DFT results

Sc2Se2S (C2/m) was studied in DFT (r2SCAN), where its compression modulus equals 55 GPa.
Within DFT (r2SCAN), Ti2TaMo2 (R-3m) (remark: metallic, and in good metals electrons carry most of the heat) is found to have an electron thermal conductivity ke at 300 K (WF law) of 16 W/m-K, a ratio of bulk modulus to shear modulus of 2.82, a longitudinal elastic wave velocity (vl) of 5.35 km s⁻¹, a transverse wave speed cT of 2.63 km s⁻¹, an average speed of sound of 2.95 km s⁻¹, a Debye temperature θD of 346 K and a lower limit of lattice thermal conductivity of 0.91 W/m-K.
Within DFT (r2SCAN), Hf3Ti7Ga3Sb3 (P-62m) is found to have a hafnium electric field gradient (Vzz) of 2.96 ×10²¹ V/m², a Hf-site field-gradient asymmetry parameter of 0.19, a Hf quadrupolar coupling magnitude of 242 MHz, a Hf NQR frequency ν_NQR (highest line) of 51.6 MHz, a gallium electric field gradient (Vzz) of 5.06 ×10²¹ V/m² and a Ga-site field-gradient asymmetry parameter of 0.79.
Within DFT (r2SCAN), elpasolite Rb2NaAlF6 (Fm-3m) is found to have a C11 of 86.3 GPa, a C12 of 32.5 GPa and a C44 of 32.3 GPa.
NiCrTe4 (P2/m) was studied in r²SCAN+rVV10, where its magnitude of ms(Cr) with SOC equals 2.99 μ_B.
Within r²SCAN+rVV10, NiCr2Te6 (P-31m) is found to have a density of states at the Fermi level with spin-orbit coupling of 0.40 per eV per atom.
Within r²SCAN + spin-orbit coupling, C9H8N2O (P2_1) is found to have a valence-band spin splitting Δv of 0.00 meV and an energy separation of the spin-split conduction bands of 0.00 meV.
Mg3Mo2O8(OH)2 (P2_1/c) was studied in r²SCAN shifted to the HSE06 gap, where its static index of refraction (electronic only) equals 1.83, its ε_inf equals 3.36, its n(589 nm) equals 1.87, its Δn (long-wavelength limit) equals 0.029, its Δn(589 nm) equals 0.032 and its Vd equals 33.
NiGaCrO4 (Imma) was studied in r²SCAN+U shifted to the HSE06 gap, where its index of refraction along a at a wavelength of 589 nm equals 2.04, its refractive index along the b axis at 589 nm equals 2.07 and its refractive index for 589 nm light polarised parallel to the c-axis equals 2.08.
Within DFT (r2SCAN), Pd4AuSn (C2/m) is found to have a g(EF) of 0.42 per eV per atom.
HfZnIn (P-6m2) was studied in DFT (r2SCAN), where its bulk resistivity times mean free path along the axis where the product is largest equals 37.1 ×10⁻¹⁶ Ω m².
C6H5BKN3 (P-1) was studied in r²SCAN+rVV10, where its shear elastic modulus equals 4.5 GPa, its Young's modulus equals 11.7 GPa, its transverse contraction ratio equals 0.31, its volumetric mass density equals 1.33 g/cm³, its K equals 9.3 GPa and its universal anisotropic index equals 1.9.
YHf3N4 (P6_3/mmc) was studied in DFT (r2SCAN), where its computed SOC-corrected band gap equals 0.00 eV.
Within DFT (r2SCAN), Sc4Ag2InGa (R-3m) is found to have a g(EF) of 0.59 per eV per atom.
NaHF2 (I4/mcm) was studied in r²SCAN shifted to the HSE06 gap, where its direct absorption onset at α = 1 μm⁻¹ equals 9.51 eV, its computed energy difference ΔE (absorption onset minus band gap) equals 0.05 eV, its direct absorption onset at α = 10 μm⁻¹ equals 10.23 eV, its α at 589 nm (direct transitions only) equals 0.00 per μm and its ideal PCE at 0.5 μm absorber thickness (direct transitions only) equals 0.0 %.
Ba3Ti2O6 (I4/mmm) was studied in hybrid DFT (HSE06), where its maximum magnitude of the atomic-sphere moment μ(Ti) equals 0.29 μ_B.
Within DFT (r2SCAN), Cu3Ni3Te8 (R-3m) is found to have an E_f of -0.13 eV atom⁻¹.
RbScGeS3 (P2_1/m) was studied in r²SCAN+rVV10, where its b-axis electron effective mass equals 0.21 m_e, its electron effective mass in a direction tilted 9 degrees from the a axis equals 3.5 m_e and its electron effective mass me* at 9° from the (001) normal equals 4.7 m_e.
Within r²SCAN+rVV10, Ca6Sn2NS (Fm-3m) is found to have a Sn 5s PDOS per atom integrated over occupied states of 1.7, a normalized first moment of the occupied Sn 5s projected density of states about EF of -6.30 eV, a Sn 5p PDOS per atom integrated over occupied states of 4.2, a normalized first moment of the occupied Sn 5p projected density of states about EF of -0.76 eV, a N 2p PDOS per atom integrated over occupied states of 4.9 and a normalized first moment of the occupied N 2p projected density of states about EF of -2.08 eV.
NbGaAl (Cmcm) was studied in DFT (r2SCAN), where its 450 nm reflectance equals 44 %, its 550 nm reflectance equals 46 %, its 633 nm reflectance equals 47 % and its 650 nm reflectance equals 47 %.
Within DFT (r2SCAN), PdCu5Au2 (I4/mmm) is found to have a ħω_p of 6.85 eV, a r.m.s. Fermi speed of 9.64 ×10⁵ m/s, a ρ·λ of 10.7 ×10⁻¹⁶ Ω m², a lowest free-carrier plasma energy of 6.54 eV, a maximum plasma energy ħω_p of 7.43 eV and a resistivity–mean free path product along the best axis of 9.34 ×10⁻¹⁶ Ω m².
Ra2BiTaO6 (R-3) was studied in hybrid DFT (HSE06), where its computed minimum direct band gap equals 3.80 eV, its computed SOC-corrected band gap equals 3.02 eV and its computed Eg^dir (with SOC) equals 3.02 eV.
ScIrGe2 (Immm) was studied in DFT (r2SCAN), where its mean Bader atomic volume of scandium equals 11.7 Å3, its mean Bader atomic volume of iridium equals 23.3 Å3 and its mean Bader atomic volume of germanium equals 17.9 Å3.
Y3Mg3PdAg2 (P-62m) was studied in DFT (r2SCAN), where its unscreened Drude plasma frequency ħω_p equals 3.69 eV, its smallest principal Drude plasma energy ħω_p equals 3.01 eV, its lowest plasmon energy ħω_pl equals 10.90 eV, its plasmonic quality factor −ε1/ε2 at 633 nm equals 0.73, its solar energy absorption of an opaque layer equals 34 % and its luminous transmittance T_lum for a 10 nm thin film equals 37 %.
Within DFT (r2SCAN), MgTi4Ni5 (P4/mmm) is found to have an unscreened Drude plasma frequency ħω_p of 4.67 eV, a smallest principal Drude plasma energy ħω_p of 4.22 eV, a lowest plasmon energy ħω_pl of 15.32 eV, a solar energy absorption of an opaque layer of 43 %, a luminous transmittance T_lum for a 10 nm thin film of 32 % and a width of the hyperbolic frequency range of 0.00 eV.
Within r²SCAN+rVV10, NaTlPaCl6 (P-31c) is found to have a Tl 6s PDOS per atom integrated over occupied states of 2.0, a VBM-referenced center of mass of the occupied Tl 6s partial DOS of -4.87 eV, a Tl 6p PDOS per atom integrated over occupied states of 0.7, a Pa 6d PDOS per atom integrated over occupied states of 2.1, a Pa 5f PDOS per atom integrated over occupied states of 1.8 and a VBM-referenced center of mass of the occupied Pa 5f partial DOS of -1.58 eV.
Rb2TlNbCl6 (I4/m) was studied in r²SCAN+rVV10 shifted to the HSE06 gap, where its static index of refraction (electronic only) equals 1.80, its ε_inf equals 3.25, its n(589 nm) equals 1.83, its Δn (long-wavelength limit) equals 0.016, its Δn(589 nm) equals 0.062 and its direct absorption onset at α = 1 μm⁻¹ equals 3.39 eV.
Ba2Zn2Ge (C2/m) was studied in DFT (r2SCAN), where its germanium electric field gradient (Vzz) equals -2.56 ×10²¹ V/m², its Ge-site field-gradient asymmetry parameter equals 0.78, its Ge quadrupolar coupling magnitude equals 12.2 MHz and its Ge NQR frequency ν_NQR (highest line) equals 1.92 MHz.
Within r²SCAN+U+rVV10, Ra2VBr6 (P2_1/c) is found to have an average electron effective mass of 11.00 m_e.
Within DFT (r2SCAN), TaMoCo (Ima2) is found to have an unscreened Drude plasma frequency ħω_p of 3.29 eV, a lowest plasmon energy ħω_pl of 21.34 eV, a solar energy absorption of an opaque layer of 37 %, a luminous transmittance T_lum for a 10 nm thin film of 13 %, a width of the hyperbolic frequency range of 0.00 eV and an average interband contribution to Im(ε) in the 800–2500 nm range of 52.
Ca6AgGa5 (Cmmm) was studied in DFT (r2SCAN), where its absorptive part of the interband relative permittivity at 3 eV equals 7.4 and its absorptive part of the interband relative permittivity at 5 eV equals 4.8.
Within r²SCAN+U, spinel Ni2GeO4 is found to have a mean Bader atomic volume of nickel of 8.3 Å3, a mean Bader atomic volume of germanium of 7.9 Å3 and a mean Bader atomic volume of oxygen of 11.4 Å3.